DFT results

trigonal In4Cu3Ni5 (P3m1), under 4 GPa by r2SCAN meta-GGA -> atomic volume 14 A^3/atom
cubic NbTi3N (Pm-3m) by r2SCAN meta-GGA -> atomic volume 15 A^3/atom
HfTiIr4Zn2 (I-4m2), -1.6% biaxial strain in the (001) plane by DFT (PBEsol) -> atomic volume 15 A^3/atom
monoclinic Zn2Ba4N2AsP (Pm) by r2SCAN meta-GGA -> atomic volume 26 A^3/atom